Computed values

Compound  Space group  Method  Formation energy per atom [eV/atom]
Nb3Mo3CuAl  R3  HSE06 hybrid DFT  -0.03
SnBi<sub>4</sub>S<sub>7</sub>  P-3m1  r²SCAN+rVV10  -0.49
TaGeSb  P4/nmm  vdW-DF-cx  -0.24
SrLi<sub>4</sub>P<sub>2</sub>  R-3m  r²SCAN+D3(BJ)  -1.00